{"formula": "HfSnS2Te2", "sg": "No. 164", "case": "neutral sulfur vacancy (VS), 24-atom simulation cell", "xc": "r2SCAN meta-GGA", "DOS within ~0.4 eV of E_F [states/eV per atom]": 0.205}
{"formula": "4Ha-TaSe2", "case": "strontium incorporated on the tantalum sublattice (SrTa) (site 3 of 3), 1/16 substitution", "xc": "r²SCAN+D3(BJ)", "lattice parameter along the a axis [angstrom]": 3.494, "c-axis lattice parameter [angstrom]": 25.58, "⟨d⟩ from the doped site to its 6 NNs [angstrom]": 2.819, "atomic volume change ΔΩ/Ω_0 [%]": 2.298}
{"formula": "ZrNiSi", "sg": "No. 44", "case": "neutral interstitial carbon (C_i), 24-atom simulation cell", "xc": "TASK", "DOS within ~0.4 eV of E_F [states/eV per atom]": 0.469}
{"formula": "RbK2Bi", "sg": "No. 187", "case": "(11-20) facet, 6.2 Å thick layer", "xc": "DFT (PBEsol)", "remark": "doubtful: the gap is so narrow that the bands may be crossed or inverted", "computed minimum direct band gap [eV]": 0.125}
{"formula": "Sc3Cu2Zn3", "sg": "P-62m", "case": "neutral He interstitial, 24-atom cell", "xc": "r2SCAN meta-GGA", "DOS within ~0.4 eV of E_F [states/eV per atom]": 0.664}
{"formula": "AuAg4Sn", "sg": "No. 38", "xc": "BEEF-vdW", "computed band gap [eV]": 0.0}
{"formula": "Cu3In2", "sg": "No. 164", "xc": "vdW-DF3-opt1", "DOS within ~0.2 eV of E_F [states/eV per atom]": 0.243}
{"formula": "PtIn2", "sg": "No. 140", "case": "(101) facet, 6.4 Å thick layer", "xc": "r2SCAN meta-GGA", "E_surf [J/m^2]": 0.8}
{"formula": "marcasite-type RuN2", "case": "bismuth incorporated on the ruthenium sublattice (BiRu), 1/8 substitution", "xc": "optPBE-vdW", "remark": "doubtful: it includes the strain energy of another functional's geometry", "energy of substitution [eV]": 2.7}
{"formula": "Mg2SeI2", "sg": "No. 166", "case": "2D sheet, 1-layer", "xc": "rMS-RPBEl", "valence band maximum below the vacuum level [eV]": 6.2}
{"formula": "Al2S2Te", "sg": "No. 109", "xc": "DFT (PBEsol)", "average volume per atom [Å3/atom]": 25}
{"formula": "Ta2W3", "sg": "No. 166", "case": "neutral tungsten vacancy (VW) (next to 4 Ta and 4 W), 35-atom simulation cell", "xc": "r2SCAN meta-GGA", "DOS within ~0.4 eV of E_F [states/eV per atom]": 0.543}
{"formula": "LuNi", "sg": "No. 62", "case": "(010) facet, 8.0 Å thick layer", "xc": "r2SCAN meta-GGA", "nearest-neighbor distance averaged over all atoms [angstrom]": 2.529, "z_max − z_min of the slab's atomic positions [angstrom]": 5.883, "smallest interatomic separation [angstrom]": 2.349}
{"formula": "B1 ScP", "case": "neutral phosphorus vacancy (VP), 32-atom simulation cell", "xc": "HSE06 hybrid DFT", "DOS within ~0.4 eV of E_F [states/eV per atom]": 0.157}
{"formula": "spinel Sn3N4", "sg": "Fd-3m", "xc": "DFT (PBEsol)", "formation enthalpy [eV atom⁻¹]": 0.1}
{"formula": "VWGeSi3", "sg": "No. 99", "xc": "r2SCAN meta-GGA", "average volume per atom [Å3/atom]": 13}